* Cu2O(100) with bridging OH at an areal density of 5.6/nm², standing in for copper's native oxide, 3-hexyne adsorbed, simulation cell cross-section 1.43 nm²: transition-state theory on rev-vdW-DF2//r²SCAN+rVV10 (remark: not checked against measurements) Arrhenius activation energy of molecular desorption (250 °C) 0.54 eV, log10 of the rate constant of molecular desorption in s⁻¹ (150 °C) 10.4, log10 of the rate constant of molecular desorption in s⁻¹ (250 °C) 11.6, log10 of the rate constant of molecular desorption in s⁻¹ (350 °C) 12.5, log10 of the rate constant of molecular desorption in s⁻¹ (450 °C) 13.0
* amorphous SiO2 with 4.1 OH per nm², reaction O-H* + RuO4 → O-RuO3(OH)* at a full inhibitor layer of acetic acid (bound by AcOH + OH* → C2H3O2* + H2O; 3.4 per nm²), less one molecule per cell,, 1.45 nm² cell: rev-vdW-DF2//r²SCAN+rVV10 (remark: not checked against measurements; one patch of a glass that a learned potential made; the slab has a lower form) transition-state energy (relative to the separated reactants) 0.89 eV, activation barrier (from the adsorbed state) 1.27 eV, shift of the transition-state energy by the inhibitor (inhibited less uninhibited surface, each at its best site) 0.18 eV, reaction energy (from the separated reactants to the adsorbed products) 0.68 eV
* In2O3 (Ia-3) at a substitutional Hf doping level of 1.9×10²¹/cm³ (6.25% of In positions), periodic neutral impurity centers of point group 2, first coordination shell of 6 O, pristine r2SCAN lattice vectors, non-SOC calculation: HSE06 on r²SCAN geometries (remark: this method missed its lab check; another form is close in energy, and other methods may prefer it) rise of the absorption edge (undoped host with as many electrons in rigid bands) 1.735 eV, optical effective mass (undoped host with as many electrons in rigid bands) 0.440 m_e, unscreened plasma energy (undoped host with as many electrons in rigid bands) 2.45 eV
* gaseous PHCl⁺, cation of: chlorohydridophosphorus: ωB97M-V//ωB97X-D3(BJ) ground-state spin multiplicity 1
* non-crystalline InGaZnO4, reaction Ga-O + H2 → Ga-H + H-O of one molecule with one Ga-O bond, at one 1.86 Å bond picked as typical, with the attacked Ga bonded to 4 O, and the leaving O to 2 Ga, 1 Zn and 1 In at angles of 83°, 98° and 116° to the bond: PBE0-D3(BJ) on r²SCAN+rVV10 geometries (remark: a learned potential made the glass) computed gap of the cell at Γ (before the molecule comes) 3.24 eV, computed gap of the cell at Γ (with the molecule beside it, before it reacts) 3.33 eV
* side-chain bond scission in cyclo[C(C(CH3)2)CHCHC(CH3)CHCH]* to form cyclo[C(C(CH2)(CH3))CHCHC(CH3)CHCH]* and H* on Ru(0001): optB88-vdW//rev-vdW-DF2 (remark: the same calculation in rev-vdW-DF2 missed its lab check) activation barrier from the adsorbed reactant 0.73 eV
* monoclinic HfO2, point defect Cu(i), M_tot = 1 μ_B at q = +2, M_tot = 0 μ_B at q = +1: DD-r²SCAN transition level above valence band (+2/+1) 3.05 eV, transition level below conduction band (+2/+1) 3.53 eV
* gas-phase silylation Al(CH3CH(CH3)O)(CH3)2 + SiH4 → Al(SiH3)(CH3)2 + CH3CH(CH3)OH: ωB97M-V//ωB97X-D3(BJ) (remark: not checked against measurements; the saddle lies below the separated products) activation enthalpy at 298 K (from separated reactants, singlet path) 123.2 kJ/mol
* bare Mo(110), reaction [S]* + Mo(CO)6 → [S]Mo(CO)5* + CO at a full inhibitor layer of benzenethiol (bound by PhSH → C6H5* + S* + ½ H2; 2.0 per nm²), 1.54 nm² cell, gas at 10 Pa: transition-state theory on optB88-vdW//r²SCAN+rVV10 (remark: not checked against measurements; an unconfirmed saddle; with estimated vibrations) Arrhenius activation energy of the reaction from the adsorbed state (250 °C) 0.50 eV, log10 of the rate constant of the reaction from the adsorbed state in s⁻¹ (250 °C) 4.2, log10 of the reverse rate constant in s⁻¹ (250 °C) -0.1, log10 of the reaction probability per collision (250 °C) -7.7
* AlN, point defect Re(Al), q = +2, S = 2/2, n_def = 1×10²⁰ cm⁻³, without phonon–carrier scattering, orientational average: PBEsol (partly with r²SCAN force constants) + T-matrix and Boltzmann transport (remark: the same calculation in r2SCAN missed its lab check on dopants that give free carriers; the defect's scattering is probably a little low; leaves out scattering by the defect's spin or reorientation) lattice thermal conductivity at 200 K 110 W/(m K), lattice thermal conductivity at 400 K 77.1 W/(m K), lattice thermal conductivity at 600 K 58.9 W/(m K)
* H/Si(001)-(2×1) with ε∥ = −1.5%, reaction BH3(g) + H* → BH2* + H2(g) (exchange with a surface group; the two bonds swap partners) at a surface Si atom, periodic surface cell, 2.29 nm²: RPBE//r²SCAN+rVV10 (remark: not checked against measurements) adsorption energy before reaction (negative if bound) -0.46 eV, reaction energy (from the separated reactants to the separated products) 0.17 eV, reaction energy (from the separated reactants to the adsorbed products, before desorption) 0.17 eV, desorption energy of the gaseous product -0.01 eV
* gaseous SnH3Me, name: trihydrido(methyl)tin: binary-encounter-Bethe (BEB) theory on Hartree-Fock orbitals with an ωB97M-V threshold (remark: not checked against measurements) peak total electron-impact ionization cross section 8.21 Å², electron energy at the peak of the ionization cross section 62 eV